{"compound": "KBaNbMoO6", "space_group": "I4122", "method": "DFT (r2SCAN)", "formation enthalpy [eV per atom]": -2.72}
{"compound": "(010) orthorhombic Ca₂S₄Sn surface", "space_group": "Cmcm", "method": "r²SCAN+rVV10", "remark": "perhaps lowered by a distortion", "surface energy σ [J/m²]": 0.51}